{"formula": "Li2SO", "sg": "P63mc", "xc": "r2SCAN meta-GGA", "remark": "doubtful: it includes the strain energy of another functional's geometry", "E_mix (ref. LiO and LiS, both P63/mmc) [meV/atom]": 87.45}